{"formula": "Hf1 O6 Si1 Sr2", "sg": "Fm-3m", "xc": "MACE-MPA-0 (machine-learned potential)", "Voigt–Reuss–Hill shear modulus [GPa]": 114.5, "isotropic Young's modulus in the Voigt–Reuss–Hill (VRH) scheme [GPa]": 285.1, "C11 [GPa]": 326.8, "C12 [GPa]": 116.4, "C44 [GPa]": 121.1, "Poisson's ratio (Voigt–Reuss–Hill average)": 0.245}
{"formula": "Co-Cu compound CoCu", "sg": "P3m1", "case": "+1.5% isotropic strain within the (0001) plane", "xc": "optB88-vdW", "DOS within ~0.2 eV of EF [states/eV per atom]": 0.750, "spin polarization near the Fermi level [%]": -55.16, "max. atomic spin moment ms [Bohr magnetons]": 1.580, "elastic strain energy [meV per atom]": 4.925, "direction-averaged in-plane stress σip (positive for tension) [GPa]": 4.929}